[DFT-r2SCAN] Sr5Al10Si14O48 (P1): shear modulus = 34 GPa, Young's modulus = 89 GPa
[DFT-r2SCAN] Ti2ZnN MAX phase (0001), slab: large: adsorption energy of Cl by r2SCAN = -3.209 eV
[r2SCAN+rVV10] Lu2CTe (P63/mmc): formation energy = -1.1 eV per atom
[the study of adsorption in HSE06 (starting from r2SCAN's structures)] ThCu3 (010) (Cmcm): adsorption energy of H by HSE06 = -0.84 eV
[r2SCAN+rVV10] ordered ZnTe0.5S0.5 (112) (P-4m2): semilocal electron affinity = 4.10 eV, semilocal ionisation energy = 5.49 eV
[DFT-r2SCAN] Y8Sc23VO48 (P2): formation energy = -3.8 eV per atom
[DFT-r2SCAN] CaCN2 (R-3m): bulk modulus = 75 GPa
[r2SCAN+rVV10] MgBe2Se3 (Cc): volume = 20 Å³ per atom